Calculated properties

Within vdW-DF-C09, Mo6SnS8 (space group R-3) (remark: doubtful: the average over energy may be far from the value at the Fermi level itself, and can even change the other way) is found to have a DOS near EF (about ±0.4 eV) of 0.496 states/eV per atom.